According to GGA-PBEsol, TlInPt in F-43m (keeping the PtInAl lattice) has a density of electronic states g(E) within roughly 0.2 eV on either side of the Fermi level of 0.340 states/eV per atom and an average band velocity magnitude at EF of 12.17 10⁵ m/s.
At the GGA-PBEsol level, CrCuKN2 in P-4m2 (keeping the KCuWN2 lattice) shows a density of electronic states g(E) within roughly 0.2 eV on either side of the Fermi level of 0.352 states/eV per atom, a spin polarization near the Fermi level of 99.77 % and a maximum local spin moment of 2.182 Bohr magnetons.